With LDA, we obtain for polar orthorhombic (Pca21) ZrO2 with Mg on 6.25% of the cation sites and W on 6.25% of the cation sites (stress-free, one quasi-random Zr28Mg2W2O64 cell, single domain, axis 1 the long one and 3 along the polarization as counted from fluorite) (remark: not checked against measurements) an elastic constant C44 of 81 GPa, an elastic constant C55 of 84 GPa and an elastic constant C66 of 117 GPa.